Simulation summary

4H-SiC (P63mc, No. 186), carbon vacancy adjacent to hydrogen in an interstitial position, quasi-cubic C site, spin moment 1 μB in charge state 0 and 0 μB in charge state -1 | r2SCAN | mass-weighted displacement ΔQ between charge states 0 and -1 1.40 amu^½ Å | maximum ionic displacement between the 0 and -1 charge states 0.14 Å
wurtzite GaN (P63mc), Mg on Ga's site next to a vacancy of Ga, net spin 2 μB at charge 0 and 3 μB at charge -1, in a metastable form at charge 0 | r2SCAN (remark: may be a broken-symmetry spin state; the spin is unsure) | mass-weighted displacement ΔQ between charge states 0 and -1 1.23 amu^½ Å | maximum ionic displacement between the 0 and -1 charge states 0.08 Å